First-principles data

## amorphous Ru48Mo12N40, melt-quenched
LDA on PBEsol geometries results
remark: some light atoms bonded to each other; not fully relaxed; a learned potential made the glass
electronic DOS N(ε_F) per atom: 0.62 states/(eV atom)

## MoP [P-6m2], free-standing 0.84 nm thick (10-10) film, 6 atomic layers, unlike faces with the top one P-terminated, with 9.7 O atoms/nm² adsorbed in an ordered layer on the top face
PBEsol + non-self-consistent spin-orbit coupling on rescaled r²SCAN geometries results
electronic density of states D(E_F) per atom of the conducting material: 0.466 states/(eV atom)

## PtSi [Pnma, orthorhombic], freestanding nanowire (growth direction [010], diameter 1.35 nm), Pt₁₇Si₁₇ per period, 34 atoms in total
RPBE on rescaled r²SCAN geometries results
g(E_F), electronic density of states per atom at the Fermi level: 0.489 states/(eV atom)

## CuAl2 [I4/mcm], randomly placed Ru atoms on Cu sites, 11.9 per 100 lattice sites, or 36% of the Cu sites
LDA on PBEsol geometries results
g(E_F), electronic density of states per atom at the Fermi level: 0.43 states/(eV atom)

## Ru [P6₃/mmc, hexagonal], randomly distributed I_Ru substitutional defects, 3.1 defects per 100 lattice sites
r²SCAN on PBEsol geometries results
g(E_F), electronic density of states per atom at the Fermi level: 0.79 states/(eV atom)

## Pd₂Al₃ [P3̄m1, trigonal], freestanding nanowire (growth direction [21̄1̄0], diameter 0.98 nm), Al₁₂Pd₈ per period, 20 atoms in total
PBEsol on rescaled r²SCAN geometries results
g(E_F), electronic density of states per atom at the Fermi level: 0.326 states/(eV atom)

## TiN [Fm-3m], randomly placed S atoms on N sites, 12.0 per 100 lattice sites, or 24% of the N sites
DFT (PBEsol) results
g(E_F), electronic density of states per atom at the Fermi level: 0.48 states/(eV atom)

## Pt₂Si [I4/mmm, tetragonal], suspended (112)-oriented film, 1.43 nm in thickness,, 7-atomic-layer-thick film
DFT (r2SCAN) results
g(E_F), electronic density of states per atom at the Fermi level: 0.304 states/(eV atom)